Simulation summary

* HfTi2N3 (P-3m1), (10-10) surface, 5.4 Å film: MACE-MPA-0 (machine-learned potential) surface energy 2.60 J/m²
* NbVW$_2$ (No. 10), Re substitutional on W (Re$_{W}$) (next to 4 V and 4 W), Re doping level: 12.5%: r2SCAN+SOC density of states within about 0.4 eV of the Fermi level 0.693 states/eV per atom
* TaVO5 (P2/m): DFT-r2SCAN (remark: doubtful: it includes the strain energy of another functional's geometry) energy of formation -2.66 eV per atom
* In2Ga4P3As3 (Cm): PET-OMAD-S (machine-learned potential) longitudinal speed of sound in a polycrystal 4.766 km/s, transverse speed of sound in a polycrystal 2.662 km/s, elastic Debye temperature 309.9 K
* PbSbAsO$_6$(11$\bar{2}$0) surface (No. 149), 5.2-Å-thick slab: HSE06@PBE electron affinity 3.63 eV
* ordered Ga$_{0.5}$Al$_{0.5}$Sb$_{0.5}$As$_{0.5}$ (No. 24): DFT-PBE density 4.569 g/cm³, mean distance to the nearest neighbour 2.545 Å, lattice constant a 5.982 Å, lattice constant b 5.986 Å, lattice constant c 11.91 Å, mean distance from As to its 4 nearest neighbours 2.504 Å
* RhPt(11$\bar{2}$0) surface (No. 166), 9.5-Å-thick slab: PET-MAD-S 1.6 (machine-learned potential) surface energy 2.35 J/m²
* HfGeSi$_4$N$_8$ (No. 82): PET-OMat-S (machine-learned potential) energy of formation -0.91 eV per atom